First-principles data

| Formula | Symmetry | Functional | abs. cross section per particle volume (small sphere in water, 400–700 nm) [μm²/μm³] | abs. cross section per particle volume (small sphere in water, 700–1350 nm) [μm²/μm³] |
|---|---|---|---|---|
| Pd8GaAl2 | C2/m | r²SCAN | 21 | 5.4 |